Computed values

PtNb2Se6 (C2/m) by r2SCAN+D3(BJ) => a 12.54 angstrom, lattice parameter b 3.383 angstrom, c 10.42 angstrom, density 7.176 g/cm^3, average distance from each atom to its closest neighbor 2.525 angstrom, ∠(a, c) of the conventional cell 116.5 degrees
Te2O2SeS (Pm), +1% biaxial strain in the (001) plane by HSE06+D3 => a 4.459 angstrom, lattice parameter b 3.628 angstrom, c 7.680 angstrom, density 5.365 g/cm^3, average distance from each atom to its closest neighbor 2.121 angstrom, smallest first-neighbour distance of sulfur 2.494 angstrom